{"formula": "a Si dangling bond (backed by three Si) near the interface of HfSiO4 on Si(001)", "case": "0.6 Å into the Si from interface 1, the upper (001) face of Si against HfSiO4, total charge 0, reaction: Si• + H2S → Si-SH + H", "xc": "r2SCAN+rVV10", "remark": "one path at one site in one model; a route with other bond changes is lower; the released atom ends up bonded, not free; an end point may not be fully relaxed; more than one step, with one saddle converged; the path dips below its start; not checked against measurements", "forward barrier [eV]": 0.57}
{"formula": "α-quartz SiO2(0001) with Si–O–Si bridges closing the surface and no hydroxyls", "case": "C atom (in C3H8N; bonded to 2 H, C and N) of the adsorbed product of the step Hf(NEtMe)4 → Hf(NEtMe)3* + NEtMe*, at a coverage of 0.70/nm²", "xc": "PBEsol ΔSCF on r2SCAN+rVV10 geometries", "remark": "not checked against measurements; the product may have lower forms", "core-level C 1s binding-energy shift (relative to C bonded to 2 H, N and C in gaseous Hf(NEtMe)4) [eV]": 0.72}
{"formula": "a single Ir adatom on bare monoclinic WO3(001)", "case": "unreacted with the surface", "xc": "rev-vdW-DF2", "remark": "the same calculation in r2SCAN+rVV10 missed its lab check; an atom lies within the surface", "binding energy against the free atom (positive if bound) [eV]": 4.04}
{"formula": "a-InGaZnO (In:Ga:Zn = 2:3:1)", "case": "O atom (bonded to 1 In and 2 Ga; 3.59 Å from the defect) at interstitial H (charge +1; as a hydroxyl; nearest metals Ga at 2.5 Å, In at 2.6 Å, In at 2.8 Å, In at 2.8 Å and In at 3.1 Å)", "xc": "HSE06 on r2SCAN geometries", "remark": "such values missed their lab check; a learned potential made the glass", "quadrupole coupling C_Q of ¹⁷O [MHz]": 3.88}
{"formula": "fluorinated bixbyite In2O3(111) at a bridging F coverage of 3.4 nm⁻²", "case": "surface In atom (bonded to 4 O, and to 2 F of the adsorbate; 1.1 Å below the adsorbate-free surface's top heavy atom; one of 2 alike) beside reacted MoF6 (split into F5MoO (with O from the slab, on In) and F (on In)), at a coverage of 0.56/nm²", "xc": "r2SCAN ΔSCF on r2SCAN+rVV10 geometries", "remark": "its lab check passed, but had no case like this; other products may be lower", "core-level In 3d5/2 binding-energy shift (relative to the substrate's own line) [eV]": 0.42, "initial-state part of the In 3d5/2 shift (relative to the substrate's own line) [eV]": 0.21, "final-state (screening) part of the In 3d5/2 shift (relative to the substrate's own line) [eV]": 0.21}
{"formula": "zinc-blende GeSi", "sg": "F-43m", "case": "silver incorporated on the silicon sublattice (Ag_Si), an ordered alloy, charge -1, spin 1, about C3v symmetry, nucleus: Ge with 3 Si at 2.36 to 2.39 Å and 1 Ag at 2.50 Å, 2.5 Å from the atom with the most spin, mean of 3 alike", "xc": "PBEsol on HSE06 geometries", "remark": "the ground state is unsure", "net spin on the atom (in its Voronoi cell) [electrons]": 0.205}
{"formula": "W/Cu(111) (single W adatom, 0.25 ML I)", "xc": "r2SCAN+rVV10", "remark": "this method missed its lab check on metal adatoms; the adatom is metastable, as it's lower once it enters or rearranges the surface; functionals disagree on its spin; the added element's arrangement is assumed", "adsorption energy from the free atom (negative if bound) [eV]": -4.814}
{"formula": "(V_O + S) near the interface of GaN(0001) with overlying Al2O3", "case": "depth 0.8 Å in a-Al2O3 from interface 1 with the Ga face (0001) of GaN", "xc": "HSE06", "remark": "one site in one model", "net spin moment (charge state +1) [μB]": 1, "length of the S atom's shortest bond, to Ga (charge state +1) [Å]": 2.234, "intrinsic atomic orbital (IAO) charge of the S atom (charge state +1) [e]": -0.04, "largest Hirshfeld spin of one atom, on S (charge state +1) [μB]": 0.57}
{"formula": "rhombohedral perovskite lanthanum aluminium oxide", "case": "silicon-nitrogen pair (Si_Al–N_O), q = 0, point group C1", "xc": "r²SCAN", "bond length N-Si (at the defect) [Å]": 1.786, "net spin moment [μB]": 0}
{"formula": "bare Mo(110) surface", "case": "band of the torsion of CH3 bonded to three Mo (mixed with the rock of CH3 bonded to three Mo; one mode per cell) at the reacting site after the step AlMe2(OiPr) → AlMe(OiPr)* + Me*, slab model with a cell area of 1.1 nm²", "xc": "rev-vdW-DF2", "remark": "such values missed their lab check in r2SCAN+rVV10; the product may have lower forms", "harmonic wavenumber [cm-1]": 440}
{"formula": "hexagonal germanium(IV) oxide", "case": "sulfur incorporated on the oxygen sublattice (S_O), charge +1, spin 1/2, about C1 symmetry, nucleus: O with 2 Ge at 1.72 to 1.77 Å, 3.09 Å from the atom with the most spin", "xc": "r2SCAN on HSE06 geometries", "remark": "a lower, rearranged state exists", "quadrupole coupling eQVzz/h of ¹⁷O [MHz]": -7.70, "net spin on the atom (in its Voronoi cell) [electrons]": 0.015}
{"formula": "4H-carborundum", "case": "platinum interstitial (Pt_i), 4H polytype, charge +1, spin 1/2, about C1 symmetry, nucleus: Si with 4 C at 1.85 to 1.93 Å and 1 Pt at 2.53 Å, 1.87 Å from the atom with the most spin", "xc": "HSE06", "net spin on the atom (in its Voronoi cell) [electrons]": 0.011, "net s spin on the atom (in its PAW sphere) [electrons]": -0.002, "net p spin on the atom (in its PAW sphere) [electrons]": -0.005, "net d spin on the atom (in its PAW sphere) [electrons]": 0.007}
{"formula": "beta-trisilicon tetranitride", "case": "silver incorporated on the silicon sublattice (Ag_Si), charge -1, spin 1, about Cs symmetry, nucleus: Si with 4 N at 1.69 to 1.74 Å, 3.19 Å from the atom with the most spin, mean of 2 alike", "xc": "DD-PBE0 on HSE06 geometries", "remark": "the isotropic part lacks core polarization", "isotropic ²⁹Si hyperfine coupling a [MHz]": 6.46, "axial ²⁹Si hyperfine coupling b (A∥ = a + 2b) [MHz]": -0.82}
{"formula": "diamond(100)-(2×1) with F on both atoms of every dimer, one each", "case": "etch step (*C)2(*CF)CF + F(g) → (*C)(*CF)CF2 + *C• (F• breaking the C-C back bond), in-plane supercell area: 1.01 nm2", "xc": "r2SCAN+rVV10", "remark": "not checked against measurements", "adsorption energy before reaction (negative if bound) [eV]": -0.09, "reaction energy (from the separated reactants to the product) [eV]": 1.49}
{"formula": "Ir(111) surface with a 1/4 ML (2×2) oxygen overlayer in fcc hollow sites", "case": "C atom (bonded to O and Co, and to Ir of the surface; one of 2 alike) of intact adsorbed CoCp(CO)2, at a coverage of 0.98/nm²", "xc": "RPBE ΔSCF on r2SCAN+rVV10 geometries", "remark": "its lab check passed, but had no case like this; at best metastable, as a reacted form is lower; a bond of the surface opens", "core-level C 1s binding energy (from the Fermi level, calibrated to one measured line) [eV]": 285.70}
{"formula": "orthorhombic (Pca2_1) Hf0.5Zr0.5O2(001) ferroelectric capacitor with W(110) electrodes at zero bias", "case": "8 cation planes thick, ordered alloy, bcc W strained to fit the film, abrupt single-domain model, polarization counted from cubic fluorite, with Ta in place of all the outermost cations and 1/2 O added for each outermost cation at its top interface", "xc": "RPBE on r2SCAN+rVV10 geometries", "remark": "not checked against measurements; such voltages were far off in lab checks, mostly with the wrong sign", "built-in voltage (top electron barrier minus bottom, at zero displacement field) [V]": -0.10}
{"formula": "hafnium zirconate", "sg": "Pc", "case": "hydrogen-aluminum pair (H_i–Al_Hf), polar orthorhombic phase, Hf and Zr in alternate (001) planes, charge -1, spin 1/2, about C1 symmetry, nucleus: Zr with 7 O at 2.06 to 2.48 Å, with the most spin", "xc": "PBEsol on HSE06 geometries", "remark": "not checked against measurements; this charge is never the stable one", "quadrupole coupling eQVzz/h of ⁹¹Zr [MHz]": 41.8}
{"formula": "In-Zn-O in the amorphous phase (In:Zn at. ratio 1:5)", "case": "O atom (bonded to 1 In and 3 Zn; 2.59 Å from the defect) at interstitial H (charge -1; as H on metal; nearest metals In at 1.8 Å, Zn at 1.8 Å, Zn at 2.8 Å, Zn at 2.9 Å and Zn at 3.0 Å)", "xc": "HSE06 on r2SCAN geometries", "remark": "such values missed their lab check; a learned potential made the glass; usually not the lowest form at this charge", "quadrupole coupling C_Q of ¹⁷O [MHz]": -2.08}
{"formula": "aqueous silicon oxynitride etch step in which water breaks the Si-O bond of the model cluster Si(NH2)(OH)2-OSiH3 with the help of H3PO4", "case": "1 M etchant, 3 more waters treated explicitly, associative channel, distinct from the lowest-lying path found", "xc": "ωB97M-V/C-PCM//B3LYP-D4", "remark": "this method missed its lab check", "Gibbs energy barrier at 25 °C (largest rise from the reactants or any minimum reached first) [kJ/mol]": 67.6}
{"formula": "free-standing (010) slab of monoclinic (P21/c) ZrO2 with 6 cation layers", "case": "both surfaces substituted, each with 1 × (3 O → 2 N) per 27 Å²", "xc": "one-shot HSE06 on r2SCAN+rVV10 orbitals and geometries", "remark": "not checked against measurements", "surface energy (mean of both faces, relative to the crystal and free NH3 and H2O at 0 K) [J/m2]": 4.55, "energy relative to the bulk monoclinic (P21/c) phase and free NH3 and H2O at 0 K [meV per cation]": 1267.7, "energy change from the bare film (per 3 O replaced by 2 N, taking up NH3 and giving off H2O, negative if favorable) [eV]": 5.440, "change in ionisation energy from the bare film (from the bulk band edge, mean of both faces) [eV]": -1.95}
{"formula": "4H-SiC (P63mc) with Bi on 0.781% of the C sites (3.8×10²⁰ cm⁻³)", "case": "periodic array of neutral dopants, site beside 4 Si (hexagonal), at the undoped r2SCAN lattice, site symmetry 3m, no spin-orbit coupling", "xc": "LAK on r2SCAN geometries", "remark": "not checked against measurements; another form is close in energy, and other methods may prefer it; its carriers are neither clearly free nor bound", "calculated mean energy of the majority-spin Bi p level in the gap (above the valence band edge) [eV]": 0.38, "calculated bottom of the majority-spin Bi p level in the gap (above the valence band edge) [eV]": 0.15, "calculated top of the majority-spin Bi p level in the gap (above the valence band edge) [eV]": 0.67, "filling of the majority-spin Bi p level in the gap [%]": 100, "share on Bi of the majority-spin Bi p level in the gap [%]": 28}
{"formula": "antipolar orthorhombic (Pbca) HfO2 doped with 12.5 cat.% Ce", "case": "Hf28Ce4O64 SQS supercell, one configuration, matched to the polar phase's (111) plane at +2% biaxial strain, own lowest-energy orientation", "xc": "r²SCAN", "remark": "not checked against measurements", "energy relative to the polar Pca21 film [meV per formula unit]": 6.5}
{"formula": "indium monophosphide", "case": "phosphorus-phosphorus pair (P_In–P_In), charge +1, spin 1/2, about C1 symmetry, nucleus: P with 3 In at 2.55 to 2.56 Å and 1 P at 2.63 Å, with the most spin", "xc": "DD-PBE0 on HSE06 geometries", "remark": "this charge is never the stable one", "net spin on the atom (in its Voronoi cell) [electrons]": 0.306}
{"formula": "In-Zn-O in the amorphous phase (In:Zn at. ratio 5:1)", "case": "Zn atom (bonded to 4 O; 2.30 Å from the defect) at two interstitial H from a split H2 (charge 0; as one H on metal and a hydroxyl; the metals nearest to either H are In at 1.8 Å, Zn at 2.3 Å, Zn at 2.4 Å, In at 2.8 Å and In at 2.8 Å)", "xc": "r²SCAN", "remark": "such values missed their lab check; a learned potential made the glass", "quadrupole coupling C_Q of ⁶⁷Zn [MHz]": 23.0, "field-gradient asymmetry η": 0.42}